Within r2SCAN-D4//PBE0-D3(BJ), the gas-phase reaction HfI → Hf + I (remark: not checked against measurements; spin-orbit coupling is treated only roughly; the program warned about an electronic state) is found to have a bond dissociation enthalpy, ΔH_298 of 311.7 kJ/mol.
the gas-phase reaction BH2(iPr) → BH2 + iPr was studied in ωB97M-V//PBE0-D3(BJ) (remark: not checked against measurements), where its bond dissociation enthalpy, ΔH_298 equals 417.9 kJ/mol, its Gibbs free energy of reaction at 298 K and 1 bar equals 366 kJ/mol, its Gibbs free energy of reaction at 500 K and 1 bar equals 332 kJ/mol and its Gibbs free energy of reaction at 700 K and 1 bar equals 297 kJ/mol.